{"compound": "NbAs", "space_group": "I41md", "system": "free-standing 1.18 nm thick (001) film, 8 atomic layers, unlike faces with the top one Nb-terminated, 300 K, current along the more conductive in-plane <100> axis", "method": "RPBE on rescaled r²SCAN geometries", "remark": "not checked against measurements", "width-normalised Sharvin conductance G_Sh/W [G₀/nm]": 4.77, "Sharvin conductance per unit area [×10¹⁵ S/m²]": 0.311, "ballistic conductance per unit area relative to bulk": 5.82, "bulk-normalized conductivity (CRTA, same τ as bulk)": 3.90, "majority-spin fraction of the ballistic conductance [%]": 51}
{"compound": "atomic Br adsorbate on the Al3Ti(110) surface with Al termination", "method": "RPBE//rev-vdW-DF2", "remark": "the same calculation in rev-vdW-DF2 missed its lab check", "adsorbate binding energy (negative = attractive) [eV]": -2.84, "ΔE_f [HBr(g)/H2(g) reference] [eV]": -1.24}
{"compound": "electron-attachment-induced cleavage of vapor-phase SiF2(NiPr2) into neutral SiF(NiPr2) and the atomic fluorine anion", "method": "r²SCAN-D4//ωB97X-D3(BJ)", "remark": "not checked against measurements", "thermodynamic threshold energy at 0 K [eV]": 1.47}
{"compound": "hydroxylated m-ZrO2(-111), bridging OH coverage 4.5 nm⁻²", "system": "reaction O-H* + Hf(NMe2)4 → O-Hf(NMe2)3* + HNMe2 (Hf(NMe2)4 = tetrakis(dimethylamido)hafnium) at a full inhibitor layer of acetylacetone (enol) (bound by Hacac + OH* → C5H7O2* + H2O; 3.0 per nm²), 1.33 nm² cell", "method": "r²SCAN+rVV10", "remark": "an unconfirmed saddle", "Bader charge on the reacting O atom in the transition state [e]": -1.27, "Bader charge on the reacting H atom in the transition state [e]": 0.46, "Bader charge on the reacting Hf atom in the transition state [e]": 2.44, "Bader charge on the reacting N atom in the transition state [e]": -1.22}